Calculated properties

PbSiSe2Te, nanosheet by r2SCAN meta-GGA (remark: doubtful: it includes the strain energy of another functional's geometry) => ΔEf -0.18 eV atom⁻¹
trigonal CsLiS2 (P3m1, trigonal) by SevenNet-0+D3(BJ) (machine-learned potential) => ΔEf -0.86 eV atom⁻¹
SrLuCuS3 (Cmcm) by DFT-LDA (remark: doubtful: it includes the strain energy of another functional's geometry) => ΔEf -1.81 eV atom⁻¹
orthorhombic Pb3ZrTi2O9 (Cmmm, orthorhombic) by r2SCAN+rVV10 => ΔEf -2.63 eV atom⁻¹
monoclinic Mg2ScGa3O8 (Cm, monoclinic) by r2SCAN meta-GGA (remark: doubtful: it includes the strain energy of another functional's geometry) => ΔEf -2.63 eV atom⁻¹
trigonal TiMo2SiC4 (P3m1, trigonal), 30% unlike-species pairs, P3m1 ordering by MS2 (remark: doubtful: it includes the strain energy of another functional's geometry) => ΔEf 0.30 eV atom⁻¹
PbO, sheet by DFT-LDA => ΔEf -1.19 eV atom⁻¹
Au4NI (I-4m2) by r2SCAN meta-GGA => ΔEf 0.55 eV atom⁻¹
hexagonal AlB5As6 (P-6m2, hexagonal) by r2SCAN+rVV10 (remark: doubtful: it includes the strain energy of another functional's geometry) => ΔEf 0.54 eV atom⁻¹
trigonal Al2InN3 (P-3m1, trigonal) by DFT (PBEsol) (remark: doubtful: it includes the strain energy of another functional's geometry) => ΔEf -0.75 eV atom⁻¹
monoclinic YLaSi2O7 (C2, monoclinic) by r2SCAN meta-GGA (remark: doubtful: it includes the strain energy of another functional's geometry) => ΔEf -3.52 eV atom⁻¹
CsBiV2O7 (Pmc21) by PBE+U => ΔEf -2.20 eV atom⁻¹
rhombohedral MnSnO3 (manganese metastannate) (R3c, rhombohedral) by DFT (PBE) (remark: doubtful: it includes the strain energy of another functional's geometry) => ΔEf -1.46 eV atom⁻¹
chalcopyrite magnesium silicon nitride by PET-OMat-S+D3(BJ) (machine-learned potential) => ΔEf -1.33 eV atom⁻¹
monoclinic HfZrO4 (HZO) (P2_1, monoclinic) by DFT (PBEsol) => ΔEf -3.61 eV atom⁻¹
MoSeTe (P-6m2) by MACE-MPA-0+D3(BJ) (machine-learned potential) => ΔEf -0.46 eV atom⁻¹
tetragonal Mg2ZrTiO6 (P4mm, tetragonal) by SevenNet-0 (machine-learned potential) => ΔEf -2.76 eV atom⁻¹
NbW2 (P-3m1) by PBEsol+SOC (remark: doubtful: it includes the strain energy of another functional's geometry) => ΔEf 0.37 eV atom⁻¹
orthorhombic ErTbNi2Al8 (Cmmm, orthorhombic) by DFT (PBE) => ΔEf -0.38 eV atom⁻¹
monoclinic K2As4S7 (C2/c, monoclinic) by PET-OMAD-S (machine-learned potential) => ΔEf -0.47 eV atom⁻¹
trigonal Ge2As2Te5 (P-3m1, trigonal), 0% unlike-species pairs, P-3m1 ordering by MACE-MPA-0 (machine-learned potential) (remark: doubtful: it includes the strain energy of another functional's geometry) => ΔEf -0.05 eV atom⁻¹
GdAg3P3 (Cmcm) by PBE+U => ΔEf -0.18 eV atom⁻¹
NbSn3S8 (R-3m) by PW91 (remark: doubtful: it includes the strain energy of another functional's geometry) => ΔEf -0.48 eV atom⁻¹
α-PbO2-type germanium dioxide (Pbcn, orthorhombic) by revPBE+D3 => ΔEf -1.45 eV atom⁻¹ [expt.: GeO2 (amorphous): formation enthalpy = -128.4 kcal/mol, or -1.856 eV/atom (298 K)]
rhombohedral La2ZnZrO6 (R-3, rhombohedral) by DFT-LDA => ΔEf -3.29 eV atom⁻¹
LiBOTe (Pmm2) by PBE+D4 (remark: doubtful: it includes the strain energy of another functional's geometry) => ΔEf -0.67 eV atom⁻¹
tetragonal CuTaCo2 (P4/mmm, tetragonal) by WC (remark: doubtful: it includes the strain energy of another functional's geometry) => ΔEf -0.09 eV atom⁻¹
orthorhombic Ta5VC6 (Pmmm, orthorhombic) by PET-MAD-S 1.6 (machine-learned potential) => ΔEf -0.70 eV atom⁻¹
trigonal B3PAsSb (P3m1, trigonal) by MS2 (remark: doubtful: it includes the strain energy of another functional's geometry) => ΔEf 0.00 eV atom⁻¹
WTaIrPt (Pmm2) by DFT (PBE) => ΔEf -0.42 eV atom⁻¹
trigonal VSnSSe3 (P3m1, trigonal) by DFT-LDA (remark: doubtful: it includes the strain energy of another functional's geometry) => ΔEf -0.48 eV atom⁻¹
orthorhombic MgSnO2 (Imma, orthorhombic) by PBE+D3(BJ) => ΔEf -1.83 eV atom⁻¹